DFT results

Calculations on Cu₂BeSnS₄ (space group #121) with r2SCAN yield an electronic contribution to the dielectric constant from r2SCAN of 8.95.

With r2SCAN, we obtain for Ba₂Sb₂O₇ (space group #74) an electronic contribution to the dielectric constant from r2SCAN of 3.97.

Experiment gives Lu2O3 (Ia-3) an electronic permittivity of 4. With r2SCAN, we obtain for cubic Lu₂O₃ an electronic contribution to the dielectric constant from r2SCAN of 3.87.

Calculations on Rb₂InGe₄As₇ (space group #8) with r2SCAN yield an electronic contribution to the dielectric constant from r2SCAN of 8.73.

With r2SCAN, we obtain for Cs2SnO12H6 (space group P-3) an electronic contribution to the dielectric constant from r2SCAN of 2.72.

With r2SCAN, we obtain for Na₃Sr₃Bi₂P (space group #189) an electronic contribution to the dielectric constant from r2SCAN of 8.30.

With r2SCAN, we obtain for InGeS₃ (space group #162) an electronic contribution to the dielectric constant from r2SCAN of 6.58.

Calculations on Sn2As2Te5 (space group P-3m1) with r2SCAN yield an electronic contribution to the dielectric constant from r2SCAN of 78.32.